Simulation summary

N on O's site in amorphous InGaZnO4, at an O site originally bonded to Ga at 1.85 Å, Zn at 2.05 Å, In at 2.16 Å, In at 2.55 Å | HSE06 (relaxed in HSE06) (remark: a learned potential made the glass; not checked against measurements, and a related check on crystals missed; one site in one model) | transition level ε(0/+) measured down from the CBM 0.88 eV | transition level ε(-/0) measured down from the CBM 0.86 eV | transition level ε(-/+) measured from the VBM 1.53 eV | transition level ε(0/+) measured from the VBM 1.52 eV | transition level ε(-/0) measured from the VBM 1.54 eV
alpha-quartz SiO2, F on the O site adjacent to Mg on the Si site, charge 0, spin 1/2, about C1 symmetry, nucleus: O with 1 Si at 1.56 Å and 1 Mg at 1.82 Å, 3.16 Å from the atom with the most spin | HSE (remark: HSE06, which gave the structure, may spread the hole too far) | isotropic part of the ¹⁷O hyperfine tensor -1.70 MHz | axial component of the ¹⁷O hyperfine tensor, (A∥ − A_iso)/2 -5.61 MHz | quadrupolar coupling constant χ of oxygen-17 -2.49 MHz | asymmetry parameter of the electric-field-gradient (EFG) tensor 0.56 | atomic spin population (Voronoi partitioning) 0.033 electrons | integrated p spin density inside the atomic PAW sphere 0.029 electrons